Q: What does Stillinger-Weber (force field) give for trigonal HgZn7S6Te2 (space group P3m1) ((0001) plane strained biaxially by +3%)?
A: The strain energy per atom is 21.43 meV/atom and the average of the two in-plane principal stresses (tension taken as positive) is 4.574 GPa.

Q: What does GFN1-xTB (tight binding) give for Pb4SSe2Te (space group P2/m) (+0.8% biaxial strain in the (001) plane)?
A: The strain energy per atom is 0.811 meV/atom and the average of the two in-plane principal stresses (tension taken as positive) is 0.642 GPa.

Task: estimate the MS-B86bl result for rhombohedral ScAlPAs (space group R3m) ((11-20) plane strained biaxially by -1%).
Answer: strain energy per atom 1.858 meV/atom and average of the two in-plane principal stresses (tension taken as positive) -1.152 GPa

Task: estimate the PET-OMat-S (machine-learned potential) result for monoclinic PbSnTeSe (space group P21/m) (sheared by +1.2% between the [100] and [010] axes).
Answer: strain energy per atom 0.351 meV/atom and τ_shear 0.284 GPa

Q: What does r²SCAN give for rhombohedral Mg2HfTiO6 (space group R3) (+0.75% uniaxial strain parallel to [0001])?
A: The strain energy per atom is 0.456 meV/atom and the tension-positive uniaxial stress is 1.817 GPa.

Q: What does PBEsol give for hexagonal zinc telluride (space group P6422) ((11-20) plane strained biaxially by -2.4%)?
A: The strain energy per atom is 9.956 meV/atom and the average of the two in-plane principal stresses (tension taken as positive) is -2.596 GPa.

Task: estimate the rVV10 result for CdI2-type SiS2 (space group P-3m1) (+1% uniaxial strain along [11-20]).
Answer: strain energy per atom 0.981 meV/atom and tension-positive uniaxial stress 1.664 GPa

Task: estimate the PET-MAD-S 1.6+D3(BJ) (machine-learned potential) result for wurtzite cadmium monosulfide (space group P63mc) ((0001) plane strained biaxially by +3%).
Answer: strain energy per atom 12.10 meV/atom and average of the two in-plane principal stresses (tension taken as positive) 2.566 GPa